| Formula | Space group | Case | Method | Remark | Result |
|---|---|---|---|---|---|
| PtTi$_2$(100) | I4/mmm | 11.0-Å-thick slab | rev-vdW-DF2 | doubtful: it includes the strain energy of another functional's geometry | surface formation energy 2.5 J/m² |
| Ga$_8$Sr$_3$ | C2/m | silicon-for-gallium substitution (Si$_\text{Ga}$) (site 2 of 4), 1 out of 24 | DFT-r2SCAN | - | substitutional energy 0.0 eV |
| TaTiHf$_2$N | P4/mmm | neutral tantalum vacancy defect (Vac$_\text{Ta}$), 40-atom host supercell | HISS | - | mean density of states in a window of roughly ±0.4 eV centred on E$_F$ 0.431 states/eV per atom |
| Mo$_4$Ti$_3$HfC$_8$ | P2/m | - | r2SCAN+SOC | - | mean density of states in a window of roughly ±0.4 eV centred on E$_F$ 0.321 states/eV per atom |
| Cd$_3$Zn$_3$S$_4$Se$_2$ | P1 | - | mTASK | - | electron band mass 0.20 m₀ |
| Al$_2$ZnNi$_3$ | P4/mmm | copper-for-aluminum substitution (Cu$_\text{Al}$), 1 out of 8 | r2SCAN+SOC | - | mean density of states in a window of roughly ±0.4 eV centred on E$_F$ 0.510 states/eV per atom |
| W$_2$HfO$_8$ | P$\bar{3}$m1 | - | DFT-r2SCAN | - | calculated largest E$_g$ near the Fermi energy 4.237 eV; calculated occupied-unoccupied gap 4.237 eV |
| Eu$_2$O$_2$S(10$\bar{1}$1) | P$\bar{3}$m1 | 5.9-Å-thick slab | DFT-PBEsol | - | work function Φ 2.6 eV |
| Ta4Ir5 | I4/mmm | Cu substituting for Ir (next to 6 Ir and 6 Ta), 1 in 15 | optPBE-vdW | - | mean density of states in a window of roughly ±0.4 eV centred on E$_F$ 0.685 states/eV per atom |
| Zn$_3$GeTe$_2$F$_6$ | C2 | - | SevenNet-0 (machine-learned potential) | - | formation energy from the elements -1.7 eV/atom |
| Ba2SO5 | C2 | - | MN15-L | - | electron band mass 1.32 m₀ |
| HgFr$_2$F$_2$Cl$_2$(100) | I4/mmm | 5.0-Å-thick slab | DFT-HSE06 | - | average nearest-neighbour interatomic distance 2.526 Å; film thickness t from the outermost nuclear positions 3.141 Å; smallest interatomic separation 2.369 Å |
| ZnAuMgBa(11$\bar{2}$0) | R3m | 4.7-Å-thick slab | HSE12s+SOC | doubtful: it includes the strain energy of another functional's geometry | surface formation energy 0.6 J/m² |
| Cu$_3$BaS$_3$ | R$\bar{3}$ | iodine-for-sulfur substitution (I$_\text{S}$), 1 out of 12 | DFT-r2SCAN | - | lattice constant a 6.805 Å; c 22.34 Å; average distance from the dopant site to its 4 nearest neighbors 3.054 Å; change in cell volume per atom 4.039 % |
| Ta$_3$B$_2$ | - | (101) film, thickness ≈ 9 Å | DFT-PBEsol | - | work function Φ 4.0 eV |
| Ag$_2$GeSiTe$_4$ | Fmm2 | tin-for-silicon substitution (Sn$_\text{Si}$), dopant: Sn, 25% | DFT-HSE06 | - | mean density of states in a window of roughly ±0.4 eV centred on E$_F$ 0.190 states/eV per atom |
| SrV3O8 | C2/m | (110) surface, 4.7 Å film | DFT-PBEsol | - | largest local magnetic moment (spin contribution) 0.717 μ_B |
| BiRuSb(010) | P2$_1$/c | 10.2-Å-thick slab | DFT-HSE06 | - | work function Φ 4.6 eV |
| CuSr$_2$Ba(11$\bar{2}$0) | R$\bar{3}$m | 6.5-Å-thick slab | r2SCAN+SOC | - | work function Φ 2.5 eV |
| GaCu$_2$AgSc$_4$ | R$\bar{3}$m | - | WC | - | mean density of states in a window of roughly ±0.4 eV centred on E$_F$ 0.844 states/eV per atom |
| V2Mo2C3 | C2/m | - | PET-MAD-S 1.6 (machine-learned potential) | - | formation energy from the elements -0.4 eV/atom |
| PbB$_2$O$_3$F$_2$ | P31m | neutral fluorine vacancy defect (Vac$_\text{F}$), 24-atom host supercell | r2SCAN50 | - | calculated largest E$_g$ near the Fermi energy 5.411 eV; calculated occupied-unoccupied gap 2.893 eV; net magnetic moment of the simulation cell (spin only) 1 μ_B; largest local magnetic moment (spin contribution) 0.083 μ_B |
| CdHg3SeTe3 | Amm2 | In substituting for Hg (next to 1 Se and 3 Te), 1 in 12 | MACE-MPA-0 (machine-learned potential) | - | substitutional energy -0.2 eV |
| La3Zn2Al | P4/mmm | (110) surface, 10.4 Å film | DFT-r2SCAN | - | calculated energy gap 0.0 eV |